Simulation summary

| compound | symmetry | functional | remark | result |
|---|---|---|---|---|
| CaIr₃ | #156 | r2SCAN | - | crystallographic density D_x 14.77 g cm⁻³; energy relative to competing phases 171 meV/atom; E_coh 6.10 eV atom⁻¹; D(E_F) 0.83 per eV per atom |
| IrSbTe₄ | #2 | r2SCAN+rVV10 | - | computed smallest valence-to-conduction band separation at the same k-point 0.36 eV |
| CrO₇SiTe | #2 | r2SCAN+rVV10 | the magnetic order is undecided | largest atomic magnetic moment 1.94 μB; saturation magnetization 0.21 T; modulus of the electron spin polarization P(E_F) 100 %; min(E_non-FM) − E_FM 0.0 meV per magnetic atom |
| YSbSe4 | C2/m | PET-MAD, harmonic, on a structure that the potential relaxed and DFT didn't | - | wavenumber of the lowest-lying q = 0 optical phonon computed with an ML potential (negative for an unstable mode) 28 1/cm; MLIP highest zone-center phonon frequency without the non-analytical correction 281 1/cm; phonon ω_min over cell-doubling q (ML potential, < 0 if imaginary) 18 1/cm; most negative phonon frequency (MLIP, 0 if no imaginary modes) 0 1/cm; upper limit of the phonon spectrum predicted by an ML potential 284 1/cm; ⟨ω_ph⟩ (ML potential) 125 1/cm |